compound	symmetry	system	method	E_vac − E_CBM [eV]
BaRhBiO6(11-20) surface	No. 149	5.4 Å thick film	BEEF-vdW	5.93
Ta2SnO6(0 1 0) surface	No. 12	5.8 Å thick film	HSE06	2.61